Computed values

crystal, space group, theory, remark, mixing enthalpy with respect to R-3 MgHfO3 and R-3 MgZrO3 [meV/atom]
HfMg2O6Zr, R3, r2SCAN meta-GGA, doubtful: it includes the strain energy of another functional's geometry, 0.059